Simulation summary

MoSeTe [Pm]
functional: rev-vdW-DF2
E_form: -0.5 eV atom⁻¹

AlPtMo6 [Pm-3]
functional: DFT-PBE
remark: doubtful: it includes the strain energy of another functional's geometry
E_form: -0.2 eV atom⁻¹

TiNiSi4 [R-3m]
functional: DFT-r2SCAN
remark: doubtful: it includes the strain energy of another functional's geometry
E_form: -0.3 eV atom⁻¹

VZnCuO4 [P4122]
functional: PBE+U
E_form: -1.8 eV atom⁻¹

Zn2HgCdS4 [Cm]
functional: vdW-DF
E_form: -0.7 eV atom⁻¹

β-quartz SiO2
functional: DFT-PBEsol
E_form: -2.9 eV atom⁻¹
measured: SiO2 (alpha quartz, P3121): formation enthalpy = -910.7 kJ/mol (single crystal, 298.15 K)

SnO2 [C2/m]
functional: DFT-PBE
E_form: -1.5 eV atom⁻¹
measured: SnO2 (tetragonal, P42/mnm): formation enthalpy = -580.7 kJ/mol, or -2.006 eV/atom (298 K)

VMo2WTeO7 [Cm]
functional: DFT (LDA)
remark: doubtful: it includes the strain energy of another functional's geometry
E_form: -2.0 eV atom⁻¹